Computed values

When an I atom occupying a Cl lattice site (ICl) (site 2 of 2) in InClBr₂ (#1) (1 in 8) is calculated with MACE-MPA-0+D3(BJ) (machine-learned potential), the ΔE_sub is 0.68 eV.